First-principles data

- hexagonal germanium oxide, P_Ge–Al_Ge complex, charge +1, spin 1/2, about C1 symmetry, nucleus: Ge with 4 O at 1.73 to 1.75 Å, 3.99 Å from the atom with the most spin: DD-PBE0 on HSE06 geometries (remark: HSE06, which gave the structure, may spread the hole too far) ⁷³Ge NQCC (eQV_zz/h) 14.5 MHz, integrated spin magnetization in the atom's Voronoi volume -0.001 electrons
- C-type yttrium(III) oxide, Ge_Y–F_O complex, charge -1, spin 1/2, on the Y site with 6 O at a mean 2.28 Å, about C1 symmetry, nucleus: Ge with 2 O at 1.89 to 1.92 Å, part of the defect and with the most spin: r2SCAN on HSE06 geometries ⁷³Ge NQCC (eQV_zz/h) -44.3 MHz, integrated spin magnetization in the atom's Voronoi volume 0.531 electrons
- α-aluminium oxide, Ge_Al–Cl_O complex, charge -1, spin 1/2, about C1 symmetry, nucleus: Ge with 3 O at 2.01 to 2.10 Å and 1 Cl at 2.65 Å, part of the defect and with the most spin: HSE06 ⁷³Ge NQCC (eQV_zz/h) 155 MHz, quadrupolar asymmetry parameter η_Q 0.11, integrated spin magnetization in the atom's Voronoi volume 0.540 electrons, s-projected spin magnetization within the atom's PAW sphere 0.007 electrons, p contribution to the site's PAW-sphere spin magnetisation 0.386 electrons, atomic d spin population ρ_d (PAW sphere) 0.004 electrons
- m-zirconium oxide, Ti_Zr–Ge_Zr complex, charge +1, spin 1/2, about C1 symmetry, nucleus: Ge with 5 O at 1.86 to 1.97 Å, part of the defect, 2.82 Å from the atom with the most spin: PBEsol on HSE06 geometries (remark: a lower, rearranged state exists) ⁷³Ge NQCC (eQV_zz/h) -22.8 MHz, integrated spin magnetization in the atom's Voronoi volume -0.004 electrons
- wurtzite AlN [P63mc], Ge on Al's site next to Ti on Al's site, charge -1, spin 1/2, about Cs symmetry, nucleus: Ge with 3 N at 1.96 to 1.98 Å and 1 Ti at 2.62 Å, part of the defect, 2.62 Å from the atom with the most spin: DD-PBE0 on HSE06 geometries ⁷³Ge NQCC (eQV_zz/h) 68.1 MHz, integrated spin magnetization in the atom's Voronoi volume 0.029 electrons